First-principles data

At the r2SCAN shifted to the HSE06 gap level, SrCa2SnH2 (Cmcm) shows a na(589 nm) of 3.74, a refractive index along the b axis at 589 nm of 3.71 and a refractive index along the c axis at 589 nm of 3.82. According to r2SCAN meta-GGA, Cu6Au5Sb (Immm) has a ρλ figure of merit along the worst transport axis of 13.8 ×10⁻¹⁶ Ω m². At the r2SCAN+rVV10 level, Cs2BaI2Cl2 (I4/mmm) shows a magnitude of the Ba quadrupole coupling constant of 31.1 MHz, a highest Ba NQR frequency of 15.5 MHz, a principal component of the electric field gradient at the iodine site of 0.42 ×10²¹ V/m², an I quadrupolar asymmetry parameter ηQ of 0.00, a magnitude of the I quadrupole coupling constant of 6.97 MHz and a highest I NQR frequency of 2.09 MHz. At the r2SCAN+rVV10 level, Sb2Te3 (P-3m1) shows a Sb 5s PDOS per atom integrated over occupied states of 1.9, a barycentre of the filled part of the Sb 5s band referenced to the valence band edge Ev of -9.17 eV, a Sb 5p PDOS per atom integrated over occupied states of 2.7, a Te 5s PDOS per atom integrated over occupied states of 1.9, a barycentre of the filled part of the Te 5s band referenced to the valence band edge Ev of -11.37 eV and a Te 5p PDOS per atom integrated over occupied states of 4.3.